[vdW-DF2] adsorbed SiCl(CH3)3 on the bare (100) facet of TaC, not dissociated, surface concentration 0.78E14 cm-2 (remark: at best metastable, as a reacted form is lower in r2SCAN+rVV10): shortest bond from adsorbate Cl to surface Ta = 3.08 Å